Computed values

r2SCAN predicts that Sc2Cu2Ga (Immm) has a field gradient Vzz (Sc) of 0.76 ×10²¹ V/m², a field gradient's asymmetry (Sc) of 0.01, a quadrupole coupling size (Sc) of 4.02 MHz, a highest NQR line (Sc) of 0.862 MHz, a field gradient Vzz (Cu) of 4.63 ×10²¹ V/m² and a field gradient's asymmetry (Cu) of 0.24.
r2SCAN gives Mg4Ag2Zn2Ga (No. 2) a field gradient Vzz (Ga) of 4.17 ×10²¹ V/m², a field gradient's asymmetry (Ga) of 0.90, a quadrupole coupling size (Ga) of 17.2 MHz and a highest NQR line (Ga) of 9.71 MHz.
r2SCAN+U+rVV10 predicts that RbAgCuCl5 (No. 15) has a field gradient Vzz (Cu) of -14.3 ×10²¹ V/m², a field gradient's asymmetry (Cu) of 0.01, a quadrupole coupling size (Cu) of 76.2 MHz and a highest NQR line (Cu) of 38.1 MHz.
r2SCAN+rVV10 predicts that C20H15BrN2OS (P-1) has a field gradient Vzz (O) of -15.6 ×10²¹ V/m², a field gradient's asymmetry (O) of 0.08, a quadrupole coupling size (O) of 9.65 MHz, a highest NQR line (O) of 2.89 MHz, a field gradient Vzz (S) of 19.2 ×10²¹ V/m² and a field gradient's asymmetry (S) of 0.96.
r2SCAN predicts that NiRhAs6 (No. 12) has a field gradient Vzz (Ni) of -1.79 ×10²¹ V/m², a field gradient's asymmetry (Ni) of 0.88, a quadrupole coupling size (Ni) of 7.02 MHz, a highest NQR line (Ni) of 3.94 MHz, a field gradient Vzz (Rh) of -1.94 ×10²¹ V/m² and a field gradient's asymmetry (Rh) of 0.33.
r2SCAN gives Ta2FeAl3 (No. 194) a field gradient Vzz (Ta) of 3.31 ×10²¹ V/m², a field gradient's asymmetry (Ta) of 0.00, a quadrupole coupling size (Ta) of 254 MHz, a highest NQR line (Ta) of 54.3 MHz, a field gradient Vzz (Fe) of 1.44 ×10²¹ V/m² and a field gradient's asymmetry (Fe) of 0.00.
r2SCAN gives FeGeOTe (No. 129) a field gradient Vzz (O) of -4.20 ×10²¹ V/m², a field gradient's asymmetry (O) of 0.06, a quadrupole coupling size (O) of 2.60 MHz and a highest NQR line (O) of 0.780 MHz.
r2SCAN predicts that Y3Ir2PtIn3 (No. 189) has a field gradient Vzz (Y) of -3.59 ×10²¹ V/m², a field gradient's asymmetry (Y) of 0.83, a field gradient Vzz (In) of 2.69 ×10²¹ V/m², a field gradient's asymmetry (In) of 0.74, a quadrupole coupling size (In) of 50.2 MHz and a highest NQR line (In) of 7.98 MHz.
r2SCAN gives CaCuAlSi2 (I-4m2) a field gradient Vzz (Si) of 2.14 ×10²¹ V/m² and a field gradient's asymmetry (Si) of 0.07.
r2SCAN gives NpOs2 (No. 227) a field gradient Vzz (Np) of 0.00 ×10²¹ V/m².
r2SCAN gives BaRhO3 (P63/mmc) a field gradient Vzz (O) of -9.55 ×10²¹ V/m², a field gradient's asymmetry (O) of 0.03, a quadrupole coupling size (O) of 5.91 MHz and a highest NQR line (O) of 1.77 MHz.
r2SCAN predicts that Hf4C2AsTe (No. 187) has a field gradient Vzz (C) of 0.13 ×10²¹ V/m², a field gradient's asymmetry (C) of 0.00, a field gradient Vzz (As) of -1.45 ×10²¹ V/m², a field gradient's asymmetry (As) of 0.00, a quadrupole coupling size (As) of 10.9 MHz and a highest NQR line (As) of 5.46 MHz.